We ran r2SCAN on an ordered alloy formed by replacing 1 out of every 16 Si atoms with Se in Si in Fd-3m (neutral Si15Se supercell, space group F-43m, uniaxial tension along [111], all other stress components relaxed) (remark: the structure may change to another form before the highest stress) and found that its Si-Se bond length (most elongated bond of this type) under a tensile strain of 15% is 4.056 Å, its Si-Se bond length (most elongated bond of this type) under a tensile strain of 17.5% is 4.194 Å, its Si-Se bond length (most elongated bond of this type) under a tensile strain of 18.8% is 4.256 Å and its Si-Se bond length (most elongated bond of this type) under a tensile strain of 20% is 4.276 Å.